{"compound": "alpha-alumina", "space_group": "R3̄c", "system": "point defect Ta_{Al}, net spin 1 μB at charge -3 and 0 μB at charge -4, in a metastable form at charge -4", "method": "DD-r2SCAN", "remark": "one charge is never the lowest (negative U); such values missed their lab check", "structural relaxation energy of the q = -3 state from the atomic positions of the q = -4 state [eV]": 1.28, "Huang–Rhys factor in charge state -3, starting from the geometry of charge state -4": 25, "accepting-mode phonon energy ħΩ for charge state -3, along the -3/-4 configuration coordinate [meV]": 42, "structural relaxation energy of the q = -4 state from the atomic positions of the q = -3 state [eV]": 1.22, "Huang–Rhys factor in charge state -4, starting from the geometry of charge state -3": 24, "accepting-mode phonon energy ħΩ for charge state -4, along the -3/-4 configuration coordinate [meV]": 41}